Within HSE06+D3, O₂Te in Ima2 is found to have a mass density of 5.278 g/cm³, a mean nearest-neighbour (NN) spacing of 1.868 Å, an a-axis length of 6.864 Å, a b of 13.08 Å, a cell parameter along the c axis of 4.475 Å and a mean distance between the tellurium site and the 3 closest atoms of 1.935 Å. In experiments on O2Te (tetragonal, P41212), the density is 5.99 g/cm³ (298 K, X-ray density). Pb₂GaNbO₆ (lead gallium niobium oxide) in Fm3̄m was studied in r²SCAN, where its mass density equals 8.902 g/cm³, its mean nearest-neighbour (NN) spacing equals 2.151 Å, its a-axis length equals 7.948 Å and its mean distance between the gallium site and the 6 closest atoms equals 1.988 Å. the Ba-Ca-Cu-Al compound BaCa₂Cu₂Al₂ in R3̄m was studied in r²SCAN, where its mass density equals 3.413 g/cm³, its mean nearest-neighbour (NN) spacing equals 2.848 Å, its a-axis length equals 4.417 Å, its cell parameter along the c axis equals 34.43 Å and its mean distance between the aluminum site and the 3 closest atoms equals 2.550 Å. Within PBEsol, the Ni-Ag-In compound NiAgIn₂ in P2₁/m is found to have a mass density of 9.200 g/cm³, a mean nearest-neighbour (NN) spacing of 2.656 Å, an a-axis length of 5.530 Å, a b of 4.269 Å, a cell parameter along the c axis of 6.603 Å and a lattice angle β of the conventional cell of 113.4 deg. Within r2SCAN+D3(BJ), As5P3 in P1 (P1 order with 58% unlike pairs) is found to have a mass density of 4.423 g/cm³, a mean nearest-neighbour (NN) spacing of 2.315 Å, an a-axis length of 5.731 Å, a b of 5.772 Å and a cell parameter along the c axis of 5.773 Å. Cd₃HgZn₄S₈ (cadmium mercury zinc sulfide) in R3m was studied in HSE06, where its mass density equals 4.826 g/cm³, its mean nearest-neighbour (NN) spacing equals 2.406 Å, its a-axis length equals 3.990 Å, its cell parameter along the c axis equals 79.06 Å and its mean distance between the sulfur site and the 4 closest atoms equals 2.455 Å. Within r²SCAN, W4SO7 in R3 is found to have a mass density of 11.06 g/cm³, a mean nearest-neighbour (NN) spacing of 2.005 Å, an a-axis length of 7.671 Å, a cell parameter along the c axis of 7.772 Å and a mean distance between the tungsten site and the 6 closest atoms of 2.112 Å. Within r²SCAN, the Ti-V-Al compound Ti₄VAl₃ in I4/mmm is found to have a mass density of 4.261 g/cm³, a mean nearest-neighbour (NN) spacing of 2.709 Å, an a-axis length of 4.397 Å, a cell parameter along the c axis of 13.04 Å and an average distance from the Al site to its first coordination shell of 2.886 Å. Within r²SCAN, the Au-Pt compound Au₇Pt in I4/mmm is found to have a mass density of 18.98 g/cm³, a mean nearest-neighbour (NN) spacing of 2.868 Å, an a-axis length of 4.154 Å and a mean distance between the platinum site and the 12 closest atoms of 2.886 Å. KLaTi2O6 in Amm2 (started as Cm) was studied in PBEsol, where its mass density equals 5.207 g/cm³, its mean nearest-neighbour (NN) spacing equals 2.085 Å, its a-axis length equals 7.805 Å, its b equals 5.496 Å, its cell parameter along the c axis equals 5.496 Å and its shortest Ti–X distance (X any atom) equals 1.903 Å. Within r²SCAN, BaSc₂SnO₆ (barium scandium tin oxide) in P4/mmm is found to have a mass density of 5.376 g/cm³, a mean nearest-neighbour (NN) spacing of 2.186 Å, an a-axis length of 4.097 Å, a cell parameter along the c axis of 8.134 Å and a mean distance between the scandium site and the 6 closest atoms of 2.051 Å. Within r²SCAN, C₂CdFeO₆ in R3̄ (magnetic moments reversed on every other (101̄1) plane) is found to have a mass density of 4.544 g/cm³ and a mean nearest-neighbour (NN) spacing of 1.465 Å.